{"formula": "Ta3SnGe5", "sg": "C2", "xc": "SOGGA11", "DOS within ~0.2 eV of EF [states/eV per atom]": 0.368}